Calculated properties

DFT-LDA run on zirconium orthosilicate (No. 141), substitutional Li on the Si site, 1 in 6 finished: total spin magnetic moment of the cell = 3 μB, highest spin magnetic moment among all atomic sites = 0.527 μB
r²SCAN run on Na2SVO4F3 (No. 2), neutral O vacancy (site 4 of 4), 44-atom cell finished: total spin magnetic moment of the cell = 8 μB, highest spin magnetic moment among all atomic sites = 1.633 μB
rVV10 run on cinnabar CdTe (P3121), Ru substituting for Cd, 1 in 12 (remark: doubtful: the moment doesn't fit the electron count, so bands are partly filled on this k-mesh) finished: total spin magnetic moment of the cell = 1.885 μB, highest spin magnetic moment among all atomic sites = 1.197 μB
GGA-PBEsol run on Ba3Ti2SnO9 (P-3m1), neutral O vacancy (next to 2 Ti), 30-atom cell (remark: doubtful: the moment doesn't fit the electron count, so bands are partly filled on this k-mesh) finished: total spin magnetic moment of the cell = 1.131 μB, highest spin magnetic moment among all atomic sites = 0.231 μB
rVV10 run on Hf3PtS8 (No. 12), substitutional As on the S site (site 3 of 4), 1 in 24 finished: total spin magnetic moment of the cell = 1 μB, highest spin magnetic moment among all atomic sites = 0.320 μB
DFT-LDA run on germanium(IV) sulfide (No. 122), substitutional Nb on the Ge site, 1 in 10 finished: total spin magnetic moment of the cell = 1 μB, highest spin magnetic moment among all atomic sites = 0.482 μB
DSH run on SrCuSF (No. 129), substitutional Bi on the S site, 1 in 8 (remark: doubtful) finished: total spin magnetic moment of the cell = 1 μB
HLE17 run on ordered Sn0.5Ge0.25Si0.25O2 (No. 44), substitutional W on the Sn site (site 2 of 2), 1 in 8 finished: total spin magnetic moment of the cell = 1.927 μB, highest spin magnetic moment among all atomic sites = 1.615 μB
GGA-PBEsol run on Sr3Sc4O9 (No. 146), substitutional Pb on the Sc site (site 2 of 4), 1 in 8 (remark: doubtful) finished: total spin magnetic moment of the cell = 0.124 μB, highest spin magnetic moment among all atomic sites = 0.021 μB
HLE16 run on aluminium vanadate (No. 216), substitutional Ge on the Al site, 1 in 8 finished: total spin magnetic moment of the cell = 1 μB, highest spin magnetic moment among all atomic sites = 0.338 μB
rVV10 run on W3MoS3Se5 (Pm), Fe substituting for Mo, 1 in 4 finished: total spin magnetic moment of the cell = 2 μB, highest spin magnetic moment among all atomic sites = 1.264 μB
BEEF-vdW run on Ba2AuO2Cl (No. 166), substitutional Se on the Cl site, 1 in 7 finished: total spin magnetic moment of the cell = 1 μB, highest spin magnetic moment among all atomic sites = 0.079 μB
PBEsol+U run on Na2Ba2UO2S4 (P-1), Cd substituting for Na, 25% Cd finished: total spin magnetic moment of the cell = 1 μB, highest spin magnetic moment among all atomic sites = 1.094 μB
r2SCAN+D3(BJ)-ATM run on copper tetraborate (No. 63), substitutional Si on the B site (site 2 of 2), 1 in 16 finished: total spin magnetic moment of the cell = 3 μB, highest spin magnetic moment among all atomic sites = 0.600 μB
AM05 run on ordered In0.375Ga0.625P0.875As0.125 (No. 25), neutral In antisite on the P site (site 1 of 7), 32-atom cell (remark: doubtful) finished: total spin magnetic moment of the cell = 0.222 μB, highest spin magnetic moment among all atomic sites = 0.059 μB
r²SCAN run on MnZnCr4S8 (No. 216), neutral S vacancy (next to 3 Cr and 1 Zn), 28-atom cell finished: total spin magnetic moment of the cell = 14 μB, highest spin magnetic moment among all atomic sites = 4.212 μB
HLE17 run on Ag3NO3Se (No. 161), substitutional Ge on the Se site, 1 in 4 finished: total spin magnetic moment of the cell = 2.001 μB, highest spin magnetic moment among all atomic sites = 0.752 μB
DD-RSH-CAM run on RbCl2 (No. 139), neutral interstitial Rb, 30-atom cell finished: total spin magnetic moment of the cell = 1 μB, highest spin magnetic moment among all atomic sites = 0.378 μB
r²SCAN run on Cs2MoOCl5 (No. 107), substitutional S on the O site, 1 in 4 finished: total spin magnetic moment of the cell = 4 μB, highest spin magnetic moment among all atomic sites = 0.785 μB
HSE12 run on Pb3SSeTe (No. 156), substitutional Bi on the Se site (site 2 of 2), 1 in 6 (remark: doubtful) finished: total spin magnetic moment of the cell = 0.500 μB, highest spin magnetic moment among all atomic sites = 0.064 μB
vdW-DF-C09 run on Sc2ZnVO6 (No. 1), substitutional F on the O site (site 3 of 6), 1 in 18 finished: total spin magnetic moment of the cell = 4 μB, highest spin magnetic moment among all atomic sites = 1.620 μB
r²SCAN run on TiMnAl2 (No. 123), neutral Ti vacancy, 32-atom cell (remark: doubtful) finished: total spin magnetic moment of the cell = 31.39 μB
vdW-DF2 run on scheelite-type BaWO4 (I41/a), Cu substituting for W, 1 in 4 finished: total spin magnetic moment of the cell = 1 μB, highest spin magnetic moment among all atomic sites = 0.356 μB
HSE run on ordered In0.6Al0.4N (No. 166), neutral In vacancy (site 1 of 2), 40-atom cell (remark: doubtful) finished: total spin magnetic moment of the cell = 0.500 μB, highest spin magnetic moment among all atomic sites = 0.318 μB